1. Au (Fm-3m), (111) cleavage through a layer of substitutional Sn on Au sites, 3.39 Sn per nm² or 1 per 4 primitive cells of the plane, neutral cell, cut between atomic planes 2.38 Å apart: RPBE on rescaled r2SCAN geometries (remark: the same calculation in r2SCAN missed its lab check) change in relaxed ideal work of fracture per Sn atom (energy at the new surface minus that in the bulk, negative if embrittling) -0.55 eV, relative shift of the relaxed separation work from the pure-crystal value -27.0 %